Simulation summary

[DFT (r2SCAN)] Hf₂AuAl₃ [R3̄m, rhombohedral], (112̄3) facet: vacuum work function = 4.2 eV
[r2SCAN (on a learned potential's structures, which DFT didn't relax again where its forces were small, with any size correction from that potential's own relaxations)] Ca2Sn3O8 [C2/m]: activation barrier for interstitial hydrogen migration in three dimensions = 1.308 eV
[DFT (r2SCAN)] YHf₂N₃ [P3̄m1, trigonal]: ρ × λ = 10.5 10⁻¹⁶ Ω m², ρλ figure of merit along the optimum axis = 10.4 10⁻¹⁶ Ω m², ρλ along the worst axis = 10.7 10⁻¹⁶ Ω m², transport spin polarisation Pt (negative for minority spin) = 0.00 %
[a search for surface states (r2SCAN)] GaAlAsP [I2₁2₁2₁, orthorhombic], face: (1 0 2): calculated total in-gap energy width of surface states = 0.43 eV, calculated intrusion of filled surface bands into the bulk gap = 0.00 eV, calculated in-gap extent of unoccupied surface states below the bulk CBM = 0.43 eV
[r2SCAN+rVV10] TaB [Cmcm], (041) surface: vacuum work function = 4.7 eV [experiment: TaB (Cmcm): work function = 2.9 eV]
[DFT (r2SCAN)] NeV8N8 [P-6m2], no spin: volume = 9 Å³ per atom
[DFT (r2SCAN)] Ti₅ON₄ [Immm, orthorhombic]: density ρ = 5.42 g/cm3, E_compound − E_competing phases = 35 meV/atom, energy of cohesion = 6.62 eV/atom, density of states at the Fermi level = 0.50 per eV per atom
[r2SCAN+rVV10] HfTi₅N₆ [C2/m, monoclinic] (remark: 100% if the elements aren't told apart): Wulff area fraction of the main facet family = 67 %
[DFT (r2SCAN)] Ti₁₀Ga₃Sb₃ [P6̄2m, hexagonal]: density ρ = 6.23 g/cm3, E_compound − E_competing phases = 48 meV/atom, energy of cohesion = 4.48 eV/atom, density of states at the Fermi level = 0.61 per eV per atom
[r2SCAN+rVV10] Sc₃P₂ [Pnma, orthorhombic]: magnetic moment per atom = 0.0 μ_B/atom
[hybrid DFT (HSE06)] Zr₇SnV₁₆O₅₆ [R3̄, rhombohedral]: calculated bandgap = 4.1 eV
[DFT (r2SCAN)] Ho5Os2Te2 [Cmce]: density ρ = 10.47 g/cm3, E_compound − E_competing phases = 5 meV/atom, density of states at the Fermi level = 0.38 per eV per atom
[r2SCAN+rVV10] BaLa₅Te₈ [I4̄, tetragonal]: volume = 33 Å³ per atom
[DFT (r2SCAN)] AgAsO3 [P-1]: magnetic moment per atom = 0.0 μ_B/atom
[a search for hops corrected in HSE06 (with a learned potential, which alone relaxed some or all structures)] lanthanum stannate (La₂Sn₂O₇) [Fd3̄m, cubic], ion: H, by: interstitial, directions: 3: 3D migration barrier of interstitial H (HSE06) = 0.729 eV
[r2SCAN+rVV10] L12 Pt₃Ag [Pm3̄m, cubic], v_Pt⁰, Pt-rich chemical potentials: formation energy E_f = 1.2 eV